Calculated properties

HSE06+D3 predicts that ZrAs2O6F2 (space group P-3m1) (+1.2% uniaxial strain along [0001]) has a ⟨ε$_⊥$⟩ of -0.092 %.
r²SCAN gives Ti$_2$AlN MAX phase (-1.6% uniaxial strain along [0001]) a ⟨ε$_⊥$⟩ of 0.372 %.